DFT results

reaction HF + F3Si–OSiH3 → products by CCSD(T) at the basis limit -> energy barrier 0.881 eV, energy of products relative to reactants -0.049 eV
In for Ge in the film (site 15, with 5 Ti, 2 Ge and 2 Si as neighbours) at a contact of amorphous Ti0.50(Si,Ge)0.50 on Si0.5Ge0.5, wide sample 4 by HSE06 + spin-orbit coupling -> segregation energy relative to the bulk -0.7 eV, ΔΦBn 0.013 eV
copper Σ5(310) boundary with an interstitial carbon impurity at site #2 by r2SCAN (CP2K, on a learned potential's structure, mesh ang: 28, transmission mesh ang: 130) -> area-specific resistance (ASR) 0.614 fΩ m²
P for Si in plane 4 (site 1, with 4 Si as neighbours) at a contact of amorphous Ti0.50Si0.50 on Si, sample 3 by a tunnelling model on HSE06 + spin-orbit coupling -> log10 of the specific contact resistivity in Ω·cm² -9.51
P for Si in plane 1 (site 3, with 2 Ti, 1 Ge and 2 Si as neighbours) at a contact of amorphous Ti0.62(Si,Ge)0.38 on Si0.5Ge0.5, sample 1 by r2SCAN -> volume change on adding the dopant -1.94 Å³, energy left over after taking out the dopant atom -6e-05 eV, absolute residual volume change after dopant removal 0.022 Å³
oxygen on a monolayer of Rh on Ru on Os(0001) by HSE06 (our DFT code, free layers: 2, layers: 4) -> adsorption energy of oxygen at a coverage of 1/4 ML -1.75 eV, ΔΦ at 1/4 ML 0.55 eV
oxygen adsorbed on Nb(110) strained by -2% by the mean of r2SCAN and BEEF-vdW -> adsorption energy of oxygen at a coverage of 1/4 ML -4.65 eV, ΔΦ at 1/4 ML -0.02 eV, energy of surface–subsurface layer interchange in the presence of chemisorbed O 0.00 eV/atom
P diffusion via Si⁰–Si¹⁺–O at a rough SiO2/Si(001) interface (entry 29, d(Si–Si) = 2.36 Å, ∠Si–O–Si = 144°) by HSE06 (CP2K, on relaxed structures, arrangements: 3) -> energy change ΔE of the diffusion jump -0.170 eV